| compound | space group | functional | result |
|---|---|---|---|
| AlGaPAs | P-4m2 | PET-OMat-S (machine-learned potential) | volume per atom 22.2 Å3/atom |
| Al₃AsP₂ | P3m1, no. 156 | PBEsol+D3(BJ)-ATM | electron band mass 0.31 m_e |